1. orthorhombic ordered Hg0.5Zn0.5S0.5Se0.5 (P222_1, No. 17): HSE theoretical maximum gap around the Fermi energy 1.165 eV, theoretical energy separation between the highest filled and lowest empty states 1.165 eV
2. NaMoF6 (Fm-3m): r²SCAN mean density of states in a window of roughly ±0.2 eV centred on EF 0.980 states/eV per atom, spin polarization P close to the Fermi level 100 %, largest atomic spin magnetic moment 0.645 μ_B
3. tetragonal Mg2FeRh4Ge (P4/mmm, No. 123), neutral iron-site vacancy (V_Fe), 32-site supercell: r²SCAN average outward relaxation of the first-neighbor shell around the defect 0.045 Å, largest host-atom relaxation distance 0.058 Å
4. AlN (Fm-3m): LC-ωPBE theoretical maximum gap around the Fermi energy 11.95 eV, theoretical energy separation between the highest filled and lowest empty states 11.95 eV [lab value: AlN (hexagonal): band gap 6.2 eV (300 K, direct)]
5. L12 CrCo3 (Pm-3m): GGA-PBEsol (remark: doubtful) mean density of states in a window of roughly ±0.4 eV centred on EF 1.237 states/eV per atom, spin polarization P close to the Fermi level -32.09 %, Hill shear modulus 166.5 GPa, aggregate Young's modulus Y (VRH) 389.4 GPa, elastic constant C11 343.7 GPa, elastic constant C12 122.6 GPa
6. monoclinic Ga2AlP3 (Pm, No. 6), cadmium incorporated on the aluminum sublattice (Cd_Al) (site 1 of 2), 1 of 4 replaced: HSE theoretical maximum gap around the Fermi energy 1.914 eV, theoretical energy separation between the highest filled and lowest empty states 0.000 eV
7. cubic RhPdCuIn (F-43m, No. 216), neutral palladium-site vacancy (V_Pd), 32-site supercell: HSE mean density of states in a window of roughly ±0.4 eV centred on EF 0.207 states/eV per atom
8. orthorhombic La4Pt3Cu (Pmm2, No. 25), neutral copper interstitial (Cu_i), 32-site supercell: r²SCAN mean density of states in a window of roughly ±0.4 eV centred on EF 0.732 states/eV per atom
9. tetragonal ordered LaIr2In0.5Ga1.5 (P-4m2, No. 115), thallium incorporated on the indium sublattice (Tl_In), 1 of 4 replaced: r2SCAN+SOC mean density of states in a window of roughly ±0.4 eV centred on EF 0.465 states/eV per atom
10. orthorhombic MnFe3PtPd (Pmm2, No. 25), (110) face, film 4.3 angstroms in thickness: HSE (remark: doubtful) work function Φ 4.26 eV
11. Na3InP2 (P21/c), Sn substituting for In (site 1 of 2), 1 in 8: OFR2 (remark: doubtful: it includes the strain energy of another functional's geometry) substitutional energy 0.87 eV
12. monoclinic Pd3Ni2 (C2/c, No. 15): GGA-PBEsol lowest q = 0 optical phonon frequency ν_opt (minus sign if imaginary) 70.01 cm-1
13. monoclinic Sc5ZrP6 (C2/m, No. 12), (010) face, film 5.6 angstroms in thickness: HSE mean density of states in a window of roughly ±0.2 eV centred on EF 0.363 states/eV per atom
14. rhombohedral Y8ZnTe4Se3 (R-3m, No. 166), neutral tellurium-on-yttrium antisite (Te_Y) (next to 3 Se and 3 Te), 32-atom cell, chemical potentials of the pure elements: GGA-PBEsol energy of formation 2.63 eV
15. cubic BaCuAs (P2_13, No. 198), calcium incorporated on the barium sublattice (Ca_Ba), 1 of 16 replaced: GGA-PBEsol substitutional energy 0.27 eV
16. wurtz-kesterite Li2CoSnS4, sodium incorporated on the lithium sublattice (Na_Li) (site 2 of 2), 1 of 8 replaced: GGA-PBEsol theoretical maximum gap around the Fermi energy 0.324 eV, theoretical energy separation between the highest filled and lowest empty states 0.324 eV [lab value: undoped Li2CoSnS4 (monoclinic, Pc): band gap 2.42 eV]